Simulation summary

InAlPt4Ti4Sb2 [I-4]; MS0; formation energy referenced to the I-42d phases of Ti2Pt2InSb and Ti2Pt2AlSb -1.202 meV/atom
(1 1 0)-oriented RuEu2H6 surface [Fm-3m], d_slab = 5.2 Å; EV93; maximum site-projected spin moment 6.618 μ_B
BiCoZr3 [P2_1/m]; MACE-MPA-0 (machine-learned potential); ΔE_f -0.32 eV/atom
(0001)-oriented Cu3Ni2Mg surface [R-3m], d_slab = 18.8 Å; LDA; electron work function 4.14 eV
GaNiPd [P4/nmm], Al atom occupying a Ga lattice site (Al_Ga), sublattice concentration 1/8; PBEsol+DMFT; maximum PM-phase persistent d-shell moment 0.116 μ_B; maximum equal-time d-shell moment 0.984 μ_B
Pd8YCaB2 [P-31m], neutral B vacancy (V_B), 36-atom cell, chemical potentials of the pure elements; PET-MAD-S 1.6 (machine-learned potential); E_form 0.67 eV
Sn3Mg4 [Immm], neutral Sn self-interstitial (Sn_i), supercell of 35 atoms, under magnesium-rich conditions; r2SCAN+rVV10 (remark: doubtful: it includes the strain energy of another functional's geometry); E_form 1.61 eV
(11-20)-oriented WCoP2 surface [P6_3/mmc], d_slab = 6.5 Å; optB86b-vdW (remark: doubtful: it includes the strain energy of another functional's geometry); surface energy σ 2.56 J/m2
FeTiK2O6 [P4mm], neutral Fe vacancy (V_Fe), 40-atom host supercell; PBEsol+DMFT; maximum PM-phase persistent d-shell moment 3.217 μ_B; maximum equal-time d-shell moment 3.450 μ_B
SnZnSSe [P3m1], sheet, 2 layers; LDA (remark: doubtful); ionisation energy 5.20 eV
BiIn6Ni4Sb [Amm2]; r2SCAN+rVV10; ΔE_f -0.11 eV/atom
CuCo2Ge2 [P2/c]; r2SCAN+rVV10; average DOS within approximately ±0.4 eV of the Fermi level 0.457 states/eV per atom; spin polarization P close to the Fermi level -4.17 %; maximum site-projected spin moment 0.764 μ_B
quartz (SiO2) [P3_221], vanadium atom occupying a Si lattice site, sublattice concentration 1/9; WC; total magnetization of the cell 1 μ_B; maximum site-projected spin moment 0.685 μ_B
SnFeAg2Se2S2 [Pc]; TM (remark: not the ground state); net spin moment 0.50 μ_B/atom
AlRhRuSi [F-43m]; r2SCAN+D3(BJ); mean atomic volume 12.5 Å³/atom
MoW3SeTe7 [P3m1], neutral W vacancy (V_W) (site 2 of 3), 36-atom host supercell; rVV10 (remark: doubtful); total magnetization of the cell 0.304 μ_B; maximum site-projected spin moment 0.098 μ_B